Simulation summary

[r2SCAN+rVV10] cubic CoSi(100) on top of hexagonal YCuO2(11-22) (remark: this method failed a lab check: work of separation): interfacial work of separation = 1.81 J/m²
[r2SCAN+rVV10] fcc Au(100) on top of rock-salt NiO(100) (remark: this method failed a lab check: work of separation): interfacial work of separation = 1.28 J/m²